PBEsol ΔSCF on r2SCAN+rVV10 geometries run on InGaZnO4 (amorphous, 6.9 surface OH per nm²), N atom (in C6H17N2OZr; bonded to 2 C and Zr) of the adsorbed product of the step O-Zr(NEtMe)3* + H2O → O-Zr(NEtMe)2(OH)* + HNEtMe (earlier: Zr(NEtMe)4 binds at O-H and loses NEtMe as HNEtMe), coverage 0.86 per nm² (remark: not checked against measurements; one small patch, and a learned potential made the glass; the surface is metastable, as it has a lower form; the product may have lower forms) finished: N 1s binding energy minus that of N bonded to 2 C and Zr in gas-phase Zr(NEtMe)4 = -0.11 eV
transition-state theory on optB88-vdW//r2SCAN+rVV10 run on amorphous SiO2 with 4.1 OH per nm², reaction C5H9O2* + H2 → tBuCOOH + H* at a full inhibitor layer of pivalic acid (bound by tBuCOOH + OH* → C5H9O2* + H2O; 2.8 per nm²), 1.45 nm² cell, gas at 10 Pa (remark: r2SCAN+rVV10 missed its lab check on layers' densities and losses; one patch of a glass that a learned potential made; the loss may only thin the layer; the slab has a lower form) finished: log10 of the site-normalised net rate (s⁻¹) at 150 °C, parallel reactions not considered = -18.9, log10 of the site-normalised net rate (s⁻¹) at 250 °C, parallel reactions not considered = -14.8, log10 of the site-normalised net rate (s⁻¹) at 350 °C, parallel reactions not considered = -12.1, log10 of the site-normalised net rate (s⁻¹) at 450 °C, parallel reactions not considered = -10.1